First-principles data

When NpO(PO4) (Pnma) is calculated with HSE06, the calculated minimum direct band gap is 3.31 eV.